Computed values

compound & space group & method & mean Bader basin volume (Hg) [Å³] & mean Bader basin volume (Al) [Å³] & mean Bader basin volume (F) [Å³] \\
\hline
orthorhombic HgAlF$_5$ & Immm, #71 & r²SCAN & 18.2 & 3.0 & 14.9 \\